[SevenNet-l3i5 (machine-learned potential)] CaNiSi2 (space group #63), (001) slab, 3.9 Å film: surface energy γ = 1.06 J m⁻²
[HSEsol] Mg3Ag3Zn2 (space group #71), (100) slab, 6.7 Å film: work function φ = 3.42 eV
[DFT-PBEsol] TaW4Mo (space group #11), scandium incorporated on the tantalum sublattice, 1 in 4: density of states within about 0.4 eV of the Fermi energy = 0.456 states/eV per atom
[DFT-HSE06] BaSr2Te3 (space group #15): calculated band-gap energy = 2.41 eV
[DFT-r2SCAN] La2Fe2In (space group #127), tin incorporated on the indium sublattice, 1 in 6: cell parameter a = 7.427 Å, unit cell dimension c = 4.355 Å, average nearest-neighbor distance at the 4-coordinate dopant site = 3.003 Å, relative variation of the volume per atom = -0.155 %
[DFT-HSE06] SmPtSi (space group #109): total magnetic moment per atom = 1.79 μ_B/atom
[r2SCAN+D3(BJ)] HBiSe2O6, neutral selenium vacancy (site 1 of 2) in a sheet, 30-atom cell: total spin magnetic moment of the cell = 2 Bohr magnetons, maximum local spin moment = 0.653 Bohr magnetons
[optB88-vdW] BaMn2PAs (space group #107), (100) slab, 7.6 Å film: density of states within about 0.2 eV of the Fermi energy = 0.774 states/eV per atom, spin polarization P close to the Fermi level = -41.62 %, maximum local spin moment = 2.787 Bohr magnetons
[DFT-r2SCAN] HfCoSi (space group #62), (010) slab, 3.8 Å film: surface energy γ = 2.60 J m⁻²
[LDA (VWN)] YRh2Sn (space group I4/mmm), Al substituting for Sn, 1 in 8: density of states within about 0.4 eV of the Fermi energy = 0.461 states/eV per atom
[DFT-r2SCAN] Ir3CuZn4 (space group #139), (100) slab, 8.4 Å film: density of states within about 0.2 eV of the Fermi energy = 0.489 states/eV per atom
[DFT-PBEsol] copper(I) tetracyanoborate (CuBC4N4) (space group #215), fluorine incorporated on the nitrogen sublattice, 1 in 16: cell parameter a = 5.374 Å, average distance from the impurity site to its closest neighbour = 1.313 Å, relative variation of the volume per atom = 0.179 %